Calculated properties

trigonal Bi2Mg2Sr (P-3m1, #164)
functional: PBEsol
bulk modulus: 36 GPa